Calculated properties

Calculations on a Ni-on-In substitution (Ni(In)) in ZB indium(III) phosphide (ground-state structure at each charge state q) with DFT-HSE06 yield an isotropic elastic dipole in charge state 0 (positive for lattice expansion) of -8.0 eV.